DFT-r2SCAN predicts that a Ge–N defect pair (Ge(Zr)–N(O)) in monoclinic zirconia (charge +4, at a 3-fold site of O, C1 symmetry, local vibrational mode: the 2nd highest of 2, mainly a stretch of O-N) has a mode kinetic energy fraction on the defect N of 0.63, a squared amplitude of the normalised mass-weighted eigenvector on one O atom at a distance of 1.35 Å from the defect N of 0.30 and a squared amplitude of the normalised mass-weighted eigenvector on one O atom at a distance of 1.29 Å from the defect N of 0.05.
harmonic free energies on optB88-vdW//rev-vdW-DF2 gives an adlayer of NH3 on Al-terminated D023-ZrAl3(110) (1.47 nm² cell) (remark: not checked against measurements; rough, and ignores reactions) an equilibrium surface density of the adlayer, 200 °C, 10 Pa NH3 of 0.0 per nm², an equilibrium surface density of the adlayer, 300 °C, 10 Pa NH3 of 0.0 per nm² and an equilibrium surface density of the adlayer, 400 °C, 10 Pa NH3 of 0.0 per nm².